{"formula": "RuSF", "sg": "P3m1", "xc": "r²SCAN+rVV10", "volume [Å³ per atom]": 15.2}
{"formula": "InB3P4", "sg": "Cm", "xc": "HISS", "volume [Å³ per atom]": 14.4}